Simulation summary

compound	space group	method	result
Ca2GaTcO6	P21/c	r2SCAN	Bader volume averaged over Ca sites 11.2 Å3; Bader volume averaged over Ga sites 6.8 Å3; Bader volume averaged over Tc sites 9.5 Å3; Bader volume averaged over O sites 12.2 Å3
cubic BaCaAuSb	F4̄3m, no. 216	r2SCAN+rVV10	modulus of rigidity 14.2 GPa; Young modulus 38.3 GPa; Poisson ratio 0.35; crystal density 6.79 g/cm³; bulk modulus 42.4 GPa; universal anisotropy index A^U 2.7
rhombohedral NiCr₂GeO₆	R3, no. 146	r2SCAN+U	K/G 1.92; longitudinal sound velocity vL 8.22 km/s; shear sound velocity 4.56 km/s; mean sound velocity vm 5.08 km/s; θ_Debye 709 K; theoretical minimum κL 2.1 W/mK
hexagonal PbTa₃S₆	P6₃/mcm, no. 193	r2SCAN	volume-specific absorption cross-section σ_abs/V of a small sphere in H₂O (400–700 nm) 8.7 μm²/μm³; volume-specific absorption cross-section σ_abs/V of a small sphere in H₂O (700–1350 nm) 1.3 μm²/μm³